Calculated properties

With WC, we obtain for Li4Pb2SnGeS4Se4 [P2] (remark: doubtful: it includes the strain energy of another functional's geometry) an energy relative to the composition-weighted average of Li2PbSnS2Se2 and Li2PbGeS2Se2 in their P2 forms of 2.712 meV atom⁻¹.